First-principles data

Task: estimate the DFT-PBEsol result for the band of the Si-O stretch of O bonded to Hf and Si (mixed with the antisymmetric Hf-O stretch of O bonded to Hf and Si; the lower in wavenumber of 2 such; one mode per cell) at the reacting site after the step Hf-O-H* + SiCl4 → Hf-O-SiCl3* + HCl (earlier: HfCl4 binds at O-H and loses Cl as HCl, then H2O replaces the grafted group's Cl with OH, releasing HCl (three times)) on α-cristobalite SiO₂(101) surface with 4.9 single silanol groups per nm² (1.6 nm² cell) (remark: not checked against measurements; another conformer than in r2SCAN+rVV10; a dipole slope is far from the other methods'; the product may have lower forms).
Answer: absolute IR intensity A per cell (E-field perpendicular to the surface) 640 km/mol